According to PET-OMAD-S (machine-learned potential), HfZr3Au8 (Immm) has a G$_{VRH}$ of 38.45 GPa, a Hill-averaged Young's modulus of 106.6 GPa, a ν$_{VRH}$ of 0.386, a v$_{L}$ (polycrystal) of 3.659 km/s, a S-wave velocity of the polycrystalline material of 1.576 km/s and a Debye temperature (elastic) of 201.8 K.
According to PBEsol, ilmenite-type ZnGeO$_{3}$ (R-3) has a G$_{VRH}$ of 55.95 GPa, a Hill-averaged Young's modulus of 152.5 GPa, an elastic constant C$_{11}$ of 356.2 GPa, an elastic constant C$_{12}$ of 160.9 GPa, an elastic constant C$_{13}$ of 101.4 GPa and an elastic constant C$_{33}$ of 264.3 GPa.
At the PBEsol level, GaAl$_{4}$N$_{2}$As$_{3}$ (I-4m2) shows a G$_{VRH}$ of 46.86 GPa, a Hill-averaged Young's modulus of 121.7 GPa, an elastic constant C$_{11}$ of 167.6 GPa, an elastic constant C$_{12}$ of 76.22 GPa, an elastic constant C$_{13}$ of 81.09 GPa and an elastic constant C$_{33}$ of 113.3 GPa.
According to PET-OMat-S (machine-learned potential), NiCN$_{2}$ (R-3m) has a G$_{VRH}$ of 50.09 GPa, a Hill-averaged Young's modulus of 134.5 GPa, an elastic constant C$_{11}$ of 185.8 GPa, an elastic constant C$_{12}$ of 74.56 GPa, an elastic constant C$_{13}$ of 112.0 GPa and an elastic constant C$_{33}$ of 441.9 GPa.
According to PET-OMAD-S+D3(BJ) (machine-learned potential), Co2AsPO8 (P-1) has a G$_{VRH}$ of 64.37 GPa, a Hill-averaged Young's modulus of 155.3 GPa, a maximum phonon frequency at Γ (simulation cell) of 734.7 cm⁻¹, an energy relative to the composition-weighted average of CoAsO$_{4}$ and CoPO$_{4}$ in their C2/m forms of 4.304 meV per atom and a ν$_{VRH}$ of 0.207.
According to SevenNet-l3i5 (machine-learned potential), MgZn2P2 (P-3m1) has a G$_{VRH}$ of 17.95 GPa, a Hill-averaged Young's modulus of 49.68 GPa, an elastic constant C$_{11}$ of 120.2 GPa, an elastic constant C$_{12}$ of 61.54 GPa, an elastic constant C$_{13}$ of 42.33 GPa and an elastic constant C$_{33}$ of 113.4 GPa.
According to SevenNet-l3i5 (machine-learned potential), LaZrPt$_{2}$Ge$_{2}$ (P-3m1) has a G$_{VRH}$ of 30.72 GPa, a Hill-averaged Young's modulus of 84.64 GPa, an elastic constant C$_{11}$ of 196.4 GPa, an elastic constant C$_{12}$ of 124.3 GPa, an elastic constant C$_{13}$ of 86.85 GPa and an elastic constant C$_{33}$ of 116.6 GPa.
At the PET-OMat-S (machine-learned potential) level, NbCoSi (F-43m) shows a G$_{VRH}$ of 95.86 GPa, a Hill-averaged Young's modulus of 248.7 GPa, an elastic constant C$_{11}$ of 341.8 GPa, an elastic constant C$_{12}$ of 135.4 GPa, an elastic constant C$_{44}$ of 91.26 GPa and a ν$_{VRH}$ of 0.297.
At the HSE06+D3(BJ) level, BiSb$_{3}$S$_{4}$Te$_{2}$ (Pm) shows a G$_{VRH}$ of 21.94 GPa, a Hill-averaged Young's modulus of 54.66 GPa, a maximum phonon frequency at Γ (simulation cell) of 291.5 cm⁻¹ and a ν$_{VRH}$ of 0.245.
At the MACE-MPA-0 (machine-learned potential) level, Ba$_{3}$Ti$_{2}$O$_{6}$ (I4/mmm) shows a G$_{VRH}$ of 41.95 GPa, a Hill-averaged Young's modulus of 104.7 GPa, an elastic constant C$_{11}$ of 150.6 GPa, an elastic constant C$_{12}$ of 60.49 GPa, an elastic constant C$_{13}$ of 41.64 GPa and an elastic constant C$_{33}$ of 76.78 GPa.
According to PET-OMat-S+D3(BJ) (machine-learned potential), Ga$_{2}$Te$_{5}$ (Cmc2$_{1}$) has a G$_{VRH}$ of 13.61 GPa, a Hill-averaged Young's modulus of 33.82 GPa and a ν$_{VRH}$ of 0.242.
At the SevenNet-l3i5 (machine-learned potential) level, ordered Sr$_{2.5}$Ca$_{0.5}$MgAg$_{2}$ (I4/mmm) shows a G$_{VRH}$ of 12.62 GPa, a Hill-averaged Young's modulus of 32.25 GPa, an elastic constant C$_{11}$ of 40.53 GPa, an elastic constant C$_{12}$ of 14.42 GPa, an elastic constant C$_{13}$ of 17.82 GPa and an elastic constant C$_{33}$ of 36.48 GPa.